intergranular diffusion of O along the Σ9 (114)[1-10] symmetric tilt boundary in bcc W by r2SCAN meta-GGA (remark: this method missed its lab check) -> migration barrier of the interstitial O (along [1-10]) 0.99 eV, migration barrier of the interstitial O (along [22-1]) 3.11 eV
Al on the Zr sublattice paired with a missing O atom at the 180° ferroelectric domain wall on (010) in polar orthorhombic (Pca2₁) ZrO2, Pbca-type wall reversing the tetragonal pattern but keeping polar-layer registry, q = +1 complex involving a 3-coordinate O site, at (0, 0, 0) and (-0.25, -0.25, -0.25) in the paraelectric parent cell, one per 54 Å² of wall by LDA on r2SCAN+rVV10 geometries (remark: not checked against measurements; the defect partly reverses its neighbours; the defect changes its form as the wall passes; a layer can be half reversed, so the wall's places are only nominal; a lower form, in which an atom hops or much of the host moves, isn't counted; uncorrected for its images' field, which can attract the wall) -> binding energy to the wall (positive if they attract) -0.072 eV
interstitial O near the interface of SiO2 on the polar faces of Al0.25Ga0.75N, 0.3 Å into the amorphous SiO2 from interface 2, the N face, (000-1), of Al0.25Ga0.75N against SiO2, bonded to 1 Ga + 1 O + 1 Si at charge +2, bonded to 1 Ga + 1 Si at charge -2 by HSE06 hybrid DFT (remark: one site in one model; its depth differs with its charge; this method missed its lab check) -> isotropic O-17 hyperfine coupling of the atom with the most spin (charge state -1) -35.6 MHz
ZrF4(100) in the β phase, ligand transfer F* + SiCl4 → Cl* + SiFCl3, which hands Cl to a top Zr atom (originally bonded to 6 F; already with 2 Cl in place of as many F), simulation cell with a 1.54 nm² cross-section parallel to the surface by transition-state theory on rev-vdW-DF2//r2SCAN+rVV10 (remark: r2SCAN+rVV10 missed its lab check on barriers) -> log10 of the rate of crossing the barrier in s⁻¹ (from the gas at 1 Torr, per free site, 150 °C) -13.4, log10 of the rate of crossing the barrier in s⁻¹ (from the gas at 1 Torr, per free site, 250 °C) -10.7, log10 of the rate of crossing the barrier in s⁻¹ (from the gas at 1 Torr, per free site, 350 °C) -8.8, log10 of the rate constant of crossing the barrier in s⁻¹ (from the adsorbed state, 150 °C) -6.2, log10 of the rate constant of crossing the barrier in s⁻¹ (from the adsorbed state, 250 °C) -2.7, log10 of the rate constant of crossing the barrier in s⁻¹ (from the adsorbed state, 350 °C) -0.4
B-Ta2O5 (space group C2/c), Sn on Ta's site by DD-RSH-CAM (remark: a further charge may be stable; this method missed its lab check) -> highest stable charge 0.00 e, lowest stable charge -1 e
MoCo2B4 (space group Immm), (001) top surface, current in that plane and perpendicular to [100], single crystal with fully diffuse surfaces by r2SCAN + a Boltzmann size-effect model (remark: not checked against measurements; its bulk resistivity comes from a calculation that missed its lab check) -> square-wire resistivity at 295 K (5 nm wide) 26.1 μΩ cm, square-wire resistivity at 295 K (10 nm wide) 17.5 μΩ cm, square-wire resistivity at 295 K (20 nm wide) 13.1 μΩ cm
amorphous HfO2 on an amorphous InGaZnO4 substrate, O atom (bonded to 3 Hf at 2.03 to 2.07 Å; 2.4 Å from the defect's centre; 1.9 Å into the amorphous HfO2 from the interface) at an O vacancy (charge 0; 1.8 Å into the amorphous HfO2 from the interface) in a stack by HSE06 ΔSCF (remark: atoms' shifts narrowly missed their lab check; one small model of the interface; this charge may be bound only by the small cell) -> core-level O 1s binding-energy shift (relative to the same atom without the defect) 0.09 eV
Mo(110)/m-HfO2(010)/Mo(110) stack with 5.6 extra O atoms per nm², O atom (bonded to 1 Mo at 2.01 Å and 2 Hf at 2.03 to 2.05 Å; 2.9 Å from the defect's centre; 1.9 Å into the monoclinic HfO2(010) from the electrode's outer plane) at N on O's site (1.7 Å into the monoclinic HfO2(010) from the electrode's outer plane) in a stack by r2SCAN ΔSCF (remark: atoms' shifts narrowly missed their lab check; one small model of the interface) -> core-level O 1s binding-energy shift (relative to the same atom without the defect) -0.10 eV
ditungsten carbide (space group P-31m, no. 162), one N atom captured by the W monovacancy, N with 5 W and 2 C neighbors, including W vacancy formation, chemical potentials from gaseous N2 for N and the pure element for W by r2SCAN meta-GGA (remark: not checked against measurements) -> solution energy (without zero-point energy) 1.35 eV, solution energy (with zero-point energy) 1.38 eV
an O vacancy near the interface of SiO2 on Si(001) (model 2), 1.4 Å into the Si from interface 1, total charge 0, reaction: Si-Si + HCl → Si-Cl + H-Si by r2SCAN + transition-state theory with a kT/h prefactor (remark: one path at one site in one model; may include a change elsewhere in the stack; not checked against measurements) -> log10 of the zero-point-corrected forward rate per second (at 125 °C) -2.8, log10 of the zero-point-corrected forward rate per second (at 400 °C) 3.8, log10 of the zero-point-corrected reverse rate per second (at 125 °C) -2.9, log10 of the zero-point-corrected reverse rate per second (at 400 °C) 3.8
gaseous Si(CH2tBu)Cl3, name: trichloro(neopentyl)silane by binary-encounter-Bethe (BEB) theory on G0W0 levels//ωB97X-D3(BJ) (remark: not checked against measurements) -> electron-impact ionization rate coefficient (Maxwellian electrons, kT = 2 eV) 3.9e-16 m³/s, electron-impact ionization rate coefficient (Maxwellian electrons, kT = 3 eV) 4.1e-15 m³/s, electron-impact ionization rate coefficient (Maxwellian electrons, kT = 5 eV) 3.2e-14 m³/s, electron-impact ionization rate coefficient (Maxwellian electrons, kT = 10 eV) 1.8e-13 m³/s
Ga2O3 in the amorphous state, O atom (bonded to 3 Ga; 3.51 Å from the defect) at interstitial H (charge -1; as H on metal; nearest metals Ga at 1.7 Å, Ga at 1.8 Å, Ga at 2.6 Å, Ga at 2.9 Å and Ga at 3.2 Å) by r2SCAN meta-GGA (remark: not checked against measurements; a learned potential made the glass; usually not the lowest form at this charge; without the cell's charged background, about 0.2 eV higher per unit of positive charge; with the core hole its sign may differ) -> initial-state O 1s binding-energy shift (relative to its element's mean in the defect-free film) -0.59 eV, initial-state O 1s binding-energy shift (relative to the same atom without the defect) -0.64 eV
amorphous In-Ga-Zn oxide (In:Ga:Zn = 10:1:1), O atom (bonded to 3 In and 1 Zn; 3.26 Å from the defect) at an O vacancy holding one H (charge -1; as H on metal; the missing O was bonded to 2 In and 1 Ga; nearest metals In at 1.6 Å, In at 2.1 Å, Ga at 2.4 Å, Zn at 3.6 Å and In at 3.9 Å) by r2SCAN meta-GGA (remark: not checked against measurements; a learned potential made the glass; it may ionize in a larger cell; metals trap two of the electrons, and in HSE06 such forms are almost never as stable as charge +1; without the cell's charged background, about 0.2 eV higher per unit of positive charge; with the core hole its sign may differ) -> initial-state O 1s binding-energy shift (relative to its element's mean in the defect-free film) -0.11 eV, initial-state O 1s binding-energy shift (relative to the same atom without the defect) -0.08 eV
the aqueous cleavage of the Si-Ge bond of Si(OH)F2-GeH3 (a cluster model of SiGe) by HF2⁻, 3 further explicit waters, etchant at 1 mol/L, associative path by PBE0-D3(BJ)/SMD//B3LYP-D4 (remark: this method missed its lab check) -> Gibbs energy of the first transition state relative to the separated reactants (Si-F forms, 25 °C) 21.7 kJ/mol, Gibbs energy of the first intermediate relative to the separated reactants (adduct, 25 °C) 1.8 kJ/mol, Gibbs energy of the second transition state relative to the separated reactants (Si-F forms and 4 H transfers, 25 °C) 41.8 kJ/mol, Gibbs energy of the second intermediate relative to the separated reactants (adduct, 25 °C) -3.8 kJ/mol, Gibbs energy of the third transition state relative to the separated reactants (Si-Ge breaks, 25 °C) 37.8 kJ/mol, Gibbs energy of the third intermediate relative to the separated reactants (with the bond broken and a new group on the center, 25 °C) 14.0 kJ/mol
adsorbate-free Ti(0001) surface, ordered monolayer of the thiol C4H10S (R-SH → RS* + ½ H2, R = butyl), packing density 5.39 molecules/nm², 2 per supercell by BEEF-vdW on rev-vdW-DF2 geometries (remark: not checked against measurements; r2SCAN+rVV10's magnetism here may be an artefact; without spin, though the layer may be magnetic) -> reaction energy per molecule (from the uncoated surface and the gas, negative if favourable) -2.63 eV
ZrSSe(S-Zr-Se)/SnSe2 on sliding AbC AcB → AbC BaC, ZrSSe on top and its atoms listed from the bottom, stacking notation starts at the bottom, capitals mark anions, common in-plane lattice imposed on the layers by HSE06-D3(BJ) on r2SCAN+rVV10 geometries (remark: not checked against measurements) -> change in the electrostatic potential step (vacuum above minus below) -0.1 mV, switchable 2D polarization (half the magnitude of the change in the vertical dipole per area) 0.001 pC/m
aqueous-phase hydrolysis of the Ga-N linkage by H3O⁺ in the Ga(OH)2(H2O)-NH2 cluster representing GaN, 1 M etchant, +3 explicit H2O, hydrolytic cleavage by ωB97M-V/SMD//B3LYP-D4 (remark: this method missed its lab check; the metal has fewer neighbors than in many solids, so may react far more easily than its film; the metal may hold too few waters; ωB97M-V's barriers on metals are below measured ones) -> Gibbs energy barrier at 25 °C (largest rise from the reactants or any minimum reached first) 50.2 kJ/mol, log10 of the Eyring rate per bond in s⁻¹ (25 °C, 1 mol/L of etchant) 4.0
wurtzite GaN co-doped with Mg (8.33% of cation sites) and Si (8.33% of cation sites), film orientation (0001), biaxial strain +2%, one Ga40Mg4Si4N48 SQS, switching path: uniform, via layered hexagonal by HSE06 on r2SCAN+rVV10 geometries -> calculated band gap (at the transition state) 2.90 eV
bare TiN(100), one impact of a neutral 50 eV Ar atom, incident at 55° from the normal, on a line that passes 1.89 Å from N at the top and 1.72 Å from Ti 0.2 Å below the top, slab at 0 K, depths below the host's highest atom, negative above it by r2SCAN molecular dynamics (remark: one trajectory, not a mean) -> gain in potential energy (at 0.8 fs) -0.03 eV, gain in potential energy (at 5 fs) -0.04 eV, gain in potential energy (at 9.2 fs) -0.04 eV, gain in potential energy (at 13.4 fs) 0.04 eV, gain in potential energy (at 17.6 fs) 0.47 eV, gain in potential energy (at 21.8 fs) 1.64 eV
NiSi (space group Pnma), O-O pair (O off-centre on a vacant Ni site), MnP type structure, 96-site supercell by PBEsol on rescaled r2SCAN geometries (remark: not checked against measurements; may include binding to the vacancy beside O; the two sharing one site, which wasn't tried, may be lower) -> binding energy (of the most stable configuration found, positive if they attract) 1.529 eV
GeH4 adsorbed on fluorinated anatase TiO2(101), with 5.2 terminal F and 5.2 bridging F per nm², undissociated, 0.86 molecules/nm² by r2SCAN+rVV10 -> shortest nonbonded distance from adsorbate Ge to surface F 3.35 Å, largest change in Ge-H bond length on adsorption 0.003 Å
(111) facet of SrF2, reaction Sr* + 2 F* + 2 CH3COOH(g) → Sr vacancy + Sr(CH3COO)2(g) + 2 HF(g) at a top Sr atom (originally bonded to 7 F), simulation cell with a 1.29 nm² cross-section parallel to the surface by r2SCAN+rVV10 (remark: this method missed its lab check on which materials etch) -> overall reaction energy per atom removed 6.05 eV
initially bare Co(0001), after adsorbing 28.5 H per nm², 0.63 nm² cell by RPBE//r2SCAN+rVV10 (remark: a lower structure may exist; its electronic state is in doubt; r2SCAN+rVV10 missed its lab check on level shifts) -> work function 4.74 eV, change in work function from the unmodified surface -0.09 eV
gallium phosphide, tin incorporated on the phosphorus sublattice (Sn(P)), charge +1, spin 1, about C3v symmetry, nucleus: P with 4 Ga at 2.32 to 2.37 Å, 3.99 Å from the atom with the most spin, mean of 3 alike by r2SCAN on HSE06 geometries (remark: the ground state is unsure) -> net spin on the atom (in its Voronoi cell) 0.025 electrons
hexagonal lanthanum oxide (space group P-3m1, no. 164), germanium-aluminum pair (Ge(La)–Al(La)), charge 0, spin 1/2, about C1 symmetry, nucleus: Al with 4 O at 1.77 to 1.86 Å, part of the defect, 3.21 Å from the atom with the most spin by PBEsol on HSE06 geometries (remark: this charge is never the stable one; the isotropic part lacks core polarization) -> isotropic ²⁷Al hyperfine coupling a 9.55 MHz, axial ²⁷Al hyperfine coupling b (A∥ = a + 2b) 1.52 MHz
cleavage of CH3CH* into CH3C* + H* on a D0₂₃ ZrAl3(110) slab terminated by Al by harmonic transition-state theory on r2SCAN+rVV10//rev-vdW-DF2 (remark: the same calculation in rev-vdW-DF2 missed its lab check on barriers) -> log10 of the forward rate constant in s⁻¹ (200 °C) 1.3, log10 of the forward rate constant in s⁻¹ (300 °C) 3.4, log10 of the forward rate constant in s⁻¹ (400 °C) 4.9, log10 of the backward rate constant in s⁻¹ (300 °C, per site at unit coverages) 6.6
the reaction CCCHCO* → CCHCC* + O* on Ir(100) by optB88-vdW//rev-vdW-DF2 (remark: not checked against measurements) -> reaction energy (each species adsorbed separately) 0.28 eV
single In atom adsorbed on clean TaC(100) by r2SCAN+rVV10 -> distance to the nearest C atom (at the easiest hop's saddle) 2.67 Å, height above the clean surface's outermost atom (at the easiest hop's saddle) 2.29 Å, Bader charge (at the easiest hop's saddle) 0.17 e, magnitude of its Hirshfeld spin moment (at the easiest hop's saddle) 0.00 μB
H/Si(110) (H-capped everywhere but the reacting site), band of the Si-H stretch of SiH bonded to three Si (one mode per cell) beside the reacting site before the step SnH4(g) → SnH3* + H* (at two bonded surface atoms (bare Si and bare Si)), cell covering 1.3 square nanometres by rev-vdW-DF2 -> harmonic wavenumber 2064 cm-1
amorphous phase of In-Ga-Zn-O with 3:1:1 cation stoichiometry, O atom (bonded to 3 In and 1 Zn; 2.98 Å from the defect) at an O vacancy with one H 3.4 Å away (charge -1; as H on metal; the missing O was bonded to 2 In, 1 Ga and 1 Zn; the metals nearest to the vacant site are In at 1.9 Å, In at 1.9 Å, In at 2.5 Å, Zn at 2.5 Å and Ga at 3.3 Å) by r2SCAN meta-GGA (remark: such values missed their lab check; a learned potential made the glass; metals trap two of the electrons, and in HSE06 such forms are almost never as stable as charge +1) -> quadrupole coupling C_Q of ¹⁷O 2.31 MHz, field-gradient asymmetry η 0.85
C54-TiSi2(001), restructured from the clean surface, after adsorbing 3.8 S per nm², reaction H2S(g) → S(surface) + H2(g), simulation cell with a 1.57 nm² cross-section parallel to the surface by r2SCAN+rVV10 (remark: not checked against measurements; a rebuilt layer, which a real surface needn't reach) -> mean reaction energy (from zero up to this coverage) -2.04 eV
bare Cu(100), Cl atom (bonded to 4 Cu of the surface) of the adsorbed product of the step WCl5 → WCl4* + Cl*, coverage 0.99 per nm² by RPBE ΔSCF on r2SCAN+rVV10 geometries (remark: not checked against measurements; may be in another magnetic state; the product may have lower forms) -> core-level Cl 2p3/2 binding-energy shift (relative to Cl bonded to H in gaseous HCl, after adding the adsorbate-free surface's work function) -4.48 eV